Relaxed structures from a DFT study of NH2 adsorbed on bare GaSb(110)

They can include metastable forms and reference structures, such as a clean host or a free molecule. Learned potentials proposed many of the starting structures, and made any amorphous part.

A slab (Ga30H2NSb30, net moment 1 μB), relaxed in r2SCAN+rVV10 with the first 24 atoms held:
63
Lattice="12.9496 0 0 0 12.209 0 0 0 26" pbc="T T F"
Sb 2.157 4.775 5.002
Sb 6.475 4.777 5
Sb 10.793 4.775 5.002
Sb 2.159 10.876 5
Sb 6.475 10.875 5.001
Sb 10.791 10.876 5
Ga 0 3.484 5.759
Ga 4.317 3.487 5.758
Ga 8.633 3.487 5.758
Ga 0 9.585 5.756
Ga 4.316 9.586 5.758
Ga 8.633 9.586 5.758
Sb 0 1.48 7.437
Sb 4.318 1.482 7.436
Sb 8.632 1.482 7.436
Ga 2.156 6.043 7.356
Ga 6.475 6.041 7.355
Ga 10.794 6.043 7.356
Sb 0 7.59 7.443
Sb 4.316 7.584 7.438
Sb 8.634 7.584 7.438
Ga 2.16 12.147 7.351
Ga 6.475 12.145 7.352
Ga 10.789 12.147 7.351
Ga 4.325 3.038 9.584
Ga 8.631 3.026 9.595
Ga 12.945 3.031 9.585
Sb 2.16 4.563 9.558
Sb 6.479 4.576 9.585
Sb 10.79 4.572 9.587
Ga 0.007 9.143 9.597
Ga 4.326 9.136 9.595
Ga 8.633 9.131 9.592
Sb 2.167 10.687 9.591
Sb 6.479 10.689 9.593
Sb 10.787 10.678 9.584
Sb 12.94 1.448 11.715
Sb 4.307 1.544 11.741
Sb 0.014 7.573 11.742
Sb 4.339 7.574 11.744
Sb 8.628 7.567 11.732
Sb 8.619 1.489 11.758
Ga 2.179 6.038 11.774
Ga 6.482 5.999 11.84
Ga 10.798 6.043 11.813
Ga 10.766 12.137 11.815
Ga 2.192 12.161 11.822
Ga 6.443 12.162 11.829
Ga 8.653 3.493 13.449
Ga 12.885 3.453 13.389
Ga 0.001 9.588 13.408
Ga 4.339 9.589 13.415
Ga 8.623 9.58 13.396
Ga 4.657 2.987 13.946
Sb 2.272 4.476 13.902
Sb 6.528 4.806 14.206
Sb 10.806 4.795 14.186
Sb 2.166 10.866 14.16
Sb 6.485 10.891 14.182
Sb 10.786 10.863 14.163
N 4.63 1.742 15.314
H 3.827 1.131 15.387
H 4.907 2.042 16.239

A slab (Ga30H2NSb30, net moment 1 μB), relaxed in r2SCAN+rVV10 with the first 24 atoms held:
63
Lattice="12.9496 0 0 0 12.209 0 0 0 26" pbc="T T F"
Sb 2.157 4.775 5.002
Sb 6.475 4.777 5
Sb 10.793 4.775 5.002
Sb 2.159 10.876 5
Sb 6.475 10.875 5.001
Sb 10.791 10.876 5
Ga 0 3.484 5.759
Ga 4.317 3.487 5.758
Ga 8.633 3.487 5.758
Ga 0 9.585 5.756
Ga 4.316 9.586 5.758
Ga 8.633 9.586 5.758
Sb 0 1.48 7.437
Sb 4.318 1.482 7.436
Sb 8.632 1.482 7.436
Ga 2.156 6.043 7.356
Ga 6.475 6.041 7.355
Ga 10.794 6.043 7.356
Sb 0 7.59 7.443
Sb 4.316 7.584 7.438
Sb 8.634 7.584 7.438
Ga 2.16 12.147 7.351
Ga 6.475 12.145 7.352
Ga 10.789 12.147 7.351
Ga 4.323 3.037 9.587
Ga 8.631 3.026 9.596
Ga 12.944 3.029 9.587
Sb 2.159 4.561 9.555
Sb 6.479 4.574 9.585
Sb 10.79 4.573 9.588
Ga 0.008 9.142 9.598
Ga 4.327 9.135 9.594
Ga 8.633 9.132 9.592
Sb 2.169 10.686 9.59
Sb 6.478 10.69 9.592
Sb 10.788 10.676 9.583
Sb 12.939 1.445 11.716
Sb 0.018 7.57 11.742
Sb 4.343 7.565 11.737
Sb 8.628 7.566 11.733
Sb 8.618 1.49 11.76
Sb 4.298 1.552 11.753
Ga 2.182 6.033 11.772
Ga 6.486 5.991 11.843
Ga 10.8 6.043 11.815
Ga 10.764 12.135 11.814
Ga 2.191 12.158 11.822
Ga 6.436 12.169 11.825
Ga 12.895 3.447 13.393
Ga 8.661 3.496 13.45
Ga 0.002 9.584 13.409
Ga 4.331 9.576 13.407
Ga 8.634 9.577 13.4
Sb 2.287 4.466 13.894
Ga 4.657 2.991 13.978
Sb 6.537 4.808 14.214
Sb 10.816 4.794 14.186
Sb 2.168 10.861 14.161
Sb 6.482 10.874 14.165
Sb 10.79 10.866 14.166
H 3.98 1.027 15.378
N 4.49 1.897 15.453
H 5.281 1.784 16.07

A slab (Ga30H2NSb30, net moment 1 μB), relaxed in r2SCAN+rVV10 with the first 24 atoms held:
63
Lattice="12.9496 0 0 0 12.209 0 0 0 26" pbc="T T F"
Sb 2.157 4.775 5.002
Sb 6.475 4.777 5
Sb 10.793 4.775 5.002
Sb 2.159 10.876 5
Sb 6.475 10.875 5.001
Sb 10.791 10.876 5
Ga 0 3.484 5.759
Ga 4.317 3.487 5.758
Ga 8.633 3.487 5.758
Ga 0 9.585 5.756
Ga 4.316 9.586 5.758
Ga 8.633 9.586 5.758
Sb 0 1.48 7.437
Sb 4.318 1.482 7.436
Sb 8.632 1.482 7.436
Ga 2.156 6.043 7.356
Ga 6.475 6.041 7.355
Ga 10.794 6.043 7.356
Sb 0 7.59 7.443
Sb 4.316 7.584 7.438
Sb 8.634 7.584 7.438
Ga 2.16 12.147 7.351
Ga 6.475 12.145 7.352
Ga 10.789 12.147 7.351
Sb 2.168 10.649 9.543
Ga 8.61 3.027 9.591
Ga 4.315 3.074 9.574
Sb 10.811 4.49 9.552
Sb 2.134 4.592 9.62
Sb 6.473 4.614 9.606
Ga 4.347 9.155 9.551
Ga 8.619 9.18 9.553
Ga 12.92 9.153 9.606
Sb 6.477 10.727 9.599
Sb 10.781 10.703 9.576
Ga 0.044 2.936 9.671
Ga 10.658 6.014 11.694
Sb 4.236 7.632 11.703
Sb 12.814 7.565 11.732
Sb 8.59 7.707 11.719
Ga 2.306 12.175 11.685
Sb 4.406 1.547 11.752
Sb 8.707 1.493 11.762
Ga 6.46 6.139 11.811
Ga 10.853 12.101 11.833
Sb 0.073 1.423 11.883
Ga 2.06 6.059 11.869
Ga 6.546 12.166 11.866
Ga 0.071 3.807 13.071
Ga 4.433 9.766 13.165
N 2.74 10.844 13.194
H 1.943 10.204 13.286
Ga 8.511 3.544 13.379
Ga 4.27 3.584 13.404
Ga 8.564 9.33 13.865
Sb 10.71 4.78 14.096
H 2.747 11.383 14.06
Sb 6.42 4.87 14.168
Sb 10.696 10.911 14.169
Sb 2.172 4.868 14.259
Sb 12.56 8.782 14.287
Sb 6.448 10.927 14.252
Ga 10.14 7.488 14.71
